[DD-r2SCAN] magnesia (MgO) in Fm-3m, Fe at the Mg position, N↑ − N↓ equivalent to 4 μB at q = 0 and 3 μB at q = -1: transition level ε(0/1-) measured from the VBM = 7.47 eV, transition level ε(0/1-) measured down from the CBM = 1.16 eV
[DFT-HSE06] YAG (Y3Al5O12) in Ia-3d, Fe on Al's site, on the 24d site with 4 O neighbours at a mean 1.77 Å (remark: less sure for a partly filled d or f shell; the host's gap may be too narrow; this method missed its lab check): transition level ε(2+/1+) measured from the VBM = 0.41 eV, transition level ε(2+/1+) measured down from the CBM = 5.87 eV, transition level ε(1+/0) measured from the VBM = 0.97 eV, transition level ε(1+/0) measured down from the CBM = 5.32 eV, transition level ε(0/1-) measured from the VBM = 4.18 eV, transition level ε(0/1-) measured down from the CBM = 2.11 eV